Calculated properties

Crystal	Space group	System	Functional	Remark	Result
Sc₃Ru₂In₃	No. 189	gallium-on-indium substitution (GaIn), 1 out of 9	DFT (r2SCAN)	-	a 7.408 angstrom; cell parameter along the c axis 3.280 angstrom; average distance from the dopant site to its 12 nearest neighbors 3.049 angstrom; relative variation of the volume per atom -1.066 %
Cs₂Rb₂K₄Pd₃PtTe₈	No. 1	-	hybrid DFT (HSE06)	-	avg. distance from Pd to its 4 NNs 2.658 angstrom
Sr₂Zn₅Sn₃	No. 99	neutral tin-site vacancy (VSn) (site 2 of 3), cell size N_atoms = 30	DFT (LDA)	-	density of states N(E) averaged over approximately E_F ± 0.4 eV 0.342 states/eV per atom
VSn2	-	(0001) film, about 7 Å thick, with Ge for the outermost Sn	DFT (PBEsol)	-	average nearest-neighbor distance 2.664 angstrom; separation of the outermost nuclei along the surface normal 4.657 angstrom; nearest-neighbour separation between a substitutional atom and the host film 2.672 angstrom
V4Pd	Fmmm	(100) surface, 6.1 Å film	DFT (PBEsol)	-	vacuum work function 4.04 eV
Zn₃Se₂Te(10-10) surface	No. 186	10.6 Å thick	BEEF-vdW	doubtful: it includes the strain energy of another functional's geometry	surface energy σ 0.26 J/m^2
Ca2Ag3Ga4Al	P-4m2	-	DFT (PBEsol)	-	density of states N(E) averaged over approximately E_F ± 0.4 eV 0.422 states/eV per atom
Ba₃Ag₈	No. 71	palladium-on-silver substitution (PdAg) (site 3 of 4), 12.5% Pd-doped	r2SCAN+SOC	-	density of states N(E) averaged over approximately E_F ± 0.4 eV 0.354 states/eV per atom